Calculated properties

compound  case  method  result
gas-phase protonolysis TS for SiHCl2OH + H2O → SiHCl(OH)2 + HCl  singlet reaction channel  ωB97X-D3(BJ)  Si-Cl distance (breaking bond) 2.56 Å; Si-Cl Mayer bond order (breaking bond) 0.52; H-O distance (breaking bond) 1.04 Å; H-O Mayer bond order (breaking bond) 0.73; Si-O distance (forming bond) 1.80 Å; Si-O Mayer bond order (forming bond) 0.77
the transition state of the gas-phase protolysis SiCl3OH + H2O → SiCl2(OH)2 + HCl  singlet path  ωB97X-D3(BJ)  Si-Cl distance (breaking bond) 2.57 Å; Si-Cl Mayer bond order (breaking bond) 0.52; H-O distance (breaking bond) 1.04 Å; H-O Mayer bond order (breaking bond) 0.70; Si-O distance (forming bond) 1.79 Å; Si-O Mayer bond order (forming bond) 0.82
protolytic elimination of H2 from SiHClI2 + HCl to form SiCl2I2 in the gas phase  -  ωB97X-D3(BJ)  Si-Cl distance (new bond in the first product) 2.03 Å; Si-Cl Mayer bond order (new bond in the first product) 1.25; Hirshfeld charge on the Si in the first product 0.24 e; H-H distance (new bond in the second product) 0.76 Å; H-H Mayer bond order (new bond in the second product) 1.00
transition state in the aqueous cleavage of the Si-Cl bond of Si(SiH3)3-Cl (a cluster model of silicon after a halogen's etch) by water  no further explicit waters, etchant at 1 mol/L, direct path with no adduct; at this point: Si-O forms, Si-Cl breaks and H transfer  B3LYP-D4/C-PCM  Si-Cl distance (bond to the leaving group) 2.375 Å; magnitude of the imaginary frequency 120 cm-1; Si-O distance (forming bond) 2.009 Å; angle between the forming bond and the bond to the leaving group 77 degrees
protolytic elimination of HCl from SiCl4 + CH3CH2OH to form SiCl3OCH2CH3 in the gas phase  -  ωB97X-D3(BJ)  Si-Cl distance (reacting bond in the first reactant) 2.02 Å; Si-Cl Mayer bond order (reacting bond in the first reactant) 1.25; Hirshfeld charge on the Si in the first reactant 0.34 e; H-O distance (reacting bond in the second reactant) 0.96 Å; H-O Mayer bond order (reacting bond in the second reactant) 0.98
protolytic elimination of HCl from SiCl(CH3)3 + CH3SH to form Si(CH3)3(SCH3) in the gas phase  -  ωB97X-D3(BJ)  Si-Cl distance (reacting bond in the first reactant) 2.08 Å; Si-Cl Mayer bond order (reacting bond in the first reactant) 1.09; Hirshfeld charge on the Si in the first reactant 0.39 e; H-S distance (reacting bond in the second reactant) 1.34 Å; H-S Mayer bond order (reacting bond in the second reactant) 0.98
the transition state of the gas-phase ligand exchange Ti(CH3)Cl3 + SiH(CH3)3 → TiH(CH3)Cl2 + SiCl(CH3)3  singlet path  ωB97X-D3(BJ)  Si-Cl distance (forming bond) 2.42 Å; Si-Cl Mayer bond order (forming bond) 0.53
SiCl2(OH)2···H2O precursor complex on the gas-phase protolysis pathway to SiCl(OH)3 + HCl  spin singlet  ωB97X-D3(BJ)  Si-Cl distance (bond that the reaction breaks) 2.04 Å; Si-Cl Mayer bond order (bond that the reaction breaks) 1.19; H-O distance (bond that the reaction breaks) 0.97 Å; H-O Mayer bond order (bond that the reaction breaks) 0.98; Si-O distance (bond that the reaction forms) 3.43 Å; Si-O Mayer bond order (bond that the reaction forms) 0.02
the transition state of the gas-phase protolysis SiCl4 + CH3SH → SiCl3SCH3 + HCl  singlet path  ωB97X-D3(BJ)  Si-Cl distance (breaking bond) 2.60 Å; Si-Cl Mayer bond order (breaking bond) 0.52; H-S distance (breaking bond) 1.48 Å; H-S Mayer bond order (breaking bond) 0.64; Si-S distance (forming bond) 2.23 Å; Si-S Mayer bond order (forming bond) 0.89
gas-phase protonolysis TS for SiHCl(OH)2 + H2O → SiH(OH)3 + HCl  singlet reaction channel  ωB97X-D3(BJ)  Si-Cl distance (breaking bond) 2.42 Å; Si-Cl Mayer bond order (breaking bond) 0.66; H-O distance (breaking bond) 0.99 Å; H-O Mayer bond order (breaking bond) 0.87; Si-O distance (forming bond) 1.90 Å; Si-O Mayer bond order (forming bond) 0.62